Task: estimate the HSE06 on r2SCAN geometries result for an O atom (bonded to 2 In and 1 Ga; 3.58 Å from the defect) at an O vacancy (charge +2; the missing O was bonded to 1 In, 1 Ga and 1 Zn; nearest metals Zn at 1.7 Å, Ga at 1.9 Å, In at 2.3 Å, Ga at 3.5 Å and Ga at 3.8 Å) in amorphous InGaZnO_x (In/Ga/Zn molar ratio 2/3/1) (remark: such values missed their lab check; a learned potential made the glass).
Answer: quadrupole coupling C_Q of ¹⁷O 6.70 MHz

Q: What does LAK on r2SCAN geometries give for an O atom (bonded to 3 Ga; 3.66 Å from the defect) at interstitial H (charge +1; as a hydroxyl; nearest metals Ga at 2.3 Å, Ga at 2.4 Å, Ga at 2.5 Å, Ga at 2.6 Å and Ga at 3.4 Å) in amorphous Ga-Zn mixed oxide with a molar Ga-to-Zn ratio of 5:1 (remark: such values missed their lab check; a learned potential made the glass; includes a lasting rearrangement of the glass)?
A: The quadrupole coupling C_Q of ¹⁷O is 5.92 MHz.

Task: estimate the LAK on r2SCAN geometries result for an O atom (bonded to 1 In and 3 Zn; 3.89 Å from the defect) at interstitial H (charge -1; as H on metal; nearest metals Zn at 1.7 Å, Zn at 1.7 Å, Zn at 2.9 Å, Zn at 3.1 Å and Zn at 3.2 Å) in amorphous In-Zn mixed oxide with a molar In-to-Zn ratio of 1:5 (remark: such values missed their lab check; a learned potential made the glass; usually not the lowest form at this charge).
Answer: quadrupole coupling C_Q of ¹⁷O 2.34 MHz

Task: estimate the r²SCAN result for an O atom (bonded to 1 In and 2 Ga; to 2 In and 2 Ga without the defect; 2.64 Å from the defect) at an O vacancy holding two H (charge +2; as one H on metal and a hydroxyl; the missing O was bonded to 1 In and 2 Ga; nearest metals Ga at 1.8 Å, Ga at 2.0 Å, In at 2.6 Å, In at 3.3 Å and In at 3.3 Å) in amorphous In-Ga mixed oxide with a molar In-to-Ga ratio of 2:1 (remark: such values missed their lab check; a learned potential made the glass; includes a lasting rearrangement of the glass).
Answer: quadrupole coupling C_Q of ¹⁷O 4.14 MHz and field-gradient asymmetry η 0.29